r2SCAN meta-GGA gives CaFeIrSi2 (I-4m2) an EFG tensor eigenvalue V_zz for Si of 1.89 ×10²¹ V/m² and a Si-site field-gradient asymmetry parameter of 0.31.